DFT results

- N dangling bond (backed by two Si) with added Cl near the interface of nitrided SiO2 on Si(001), within non-crystalline SiO<sub>2</sub>, 2.0 Å from interface no. 2: hybrid DFT (HSE06) (remark: one site in one model) net spin polarization N↑ − N↓ in charge state 0 0.00 Bohr magnetons, distance from the Cl atom to its nearest bonded neighbor, N, in the 0 charge state 1.699 angstrom, intrinsic atomic orbital (IAO) partial charge of Cl in charge state 0 0.14 e
- interstitial O defect in the near-interface region of a SiO<sub>2</sub>/4H-SiC(1-100) stack, on the a-SiO<sub>2</sub> side, 0.1 Å from interface 2, bonds to Si: 3 at charge +2, 2 at charge -2: hybrid DFT (HSE06) (remark: one site in one model; its rebonding leaves an atom further out short of a bond; its depth differs with its charge) net spin polarization N↑ − N↓ in charge state -2 0.00 Bohr magnetons, distance from the O atom to its nearest bonded neighbor, Si, in the -2 charge state 1.588 angstrom, intrinsic atomic orbital (IAO) partial charge of O in charge state -2 -0.94 e
- Si-site Zn near the a-SiO<sub>2</sub>/a-InGaZnO<sub>4</sub> interface, a-SiO<sub>2</sub> side, 1.0 Å from interface 1, site with 4 O nearest neighbors: hybrid DFT (HSE06) (remark: one site in one model) net spin polarization N↑ − N↓ in charge state -1 1 Bohr magnetons, distance from the Zn atom to its nearest bonded neighbor, O, in the -1 charge state 1.814 angstrom, intrinsic atomic orbital (IAO) partial charge of Zn in charge state -1 1.53 e, max. Hirshfeld spin per atom (O, q = -1) 0.81 Bohr magnetons